First-principles data

PBEsol predicts that Ga2Hf (space group Cmmm, #65) has a ΔH_f of -0.51 eV atom⁻¹.